Simulation summary

| Crystal | Symmetry | Functional | Result | lab value |
|---|---|---|---|---|
| rhombohedral B2 Cr1 O6 V1 | No. 148 | PBE | largest site-resolved magnetic moment 2.49 μ_B; net magnetization 0.65 T; magnetic energy difference ΔE = E_other − E_FM (lowest-energy other order) 14 meV per magnetic atom | - |
| tetragonal In5 Np2 Sn1 | No. 123 | r2SCAN | computed bandgap 0.00 eV | - |
| orthorhombic B2 Ca3 N8 | No. 65 | PBE | ΔH_f -0.57 eV/atom | - |
| rhombohedral thallium arsenic selenide | No. 160 | r2SCAN+rVV10 | modulus of elasticity in shear 8 GPa; modulus of elasticity in tension 21 GPa | - |
| rhombohedral Bi2 K1 Pt4 | No. 166 | r2SCAN+rVV10 | net spin moment 0.00 μB/atom | - |
| calcite calcium carbonate | No. 167 | r2SCAN | calculated density 2.71 g/cm³; decomposition energy ΔE_d (compound minus competing phases) -223 meV atom⁻¹; cohesive energy 6.08 eV/atom | density = 2.7 g/cm³ (298 K), cohesive energy = 5.916 eV per atom |
| cubic Bi1 O6 Rb2 Ta1 | No. 225 | HSE06 | computed direct gap E_g^dir 2.00 eV; calculated density 7.91 g/cm³; decomposition energy ΔE_d (compound minus competing phases) 87 meV atom⁻¹ | - |
| monoclinic NiC₄N₄H₄ | No. 12 | r2SCAN+rVV10 | net spin moment 0.00 μB/atom | - |
| hexagonal As1 Gd1 Pt1 | No. 187 | r2SCAN | largest site-resolved magnetic moment 7.09 μ_B; net magnetization 1.35 T; absolute value of the spin polarization at E_F 11 %; magnetic energy difference ΔE = E_other − E_FM (lowest-energy other order) 18 meV per magnetic atom | - |
| triclinic Co1 F8 Fe1 | No. 2 | r2SCAN+U | net spin moment 0.00 μB/atom | - |
| orthorhombic Cl1 Fe1 O2 Sr1 | No. 63 | r2SCAN+U | ΔH_f -2.32 eV/atom | - |
| cubic Be1 F6 Mn1 Rb2 | No. 225 | r2SCAN | net spin moment 0.00 μB/atom | - |